Calculated properties

According to DFT (r2SCAN), intermetallic Mg3ZnGa [P1] has a maximum ρλ over the transport axes of 20.0 ×10⁻¹⁶ Ω m².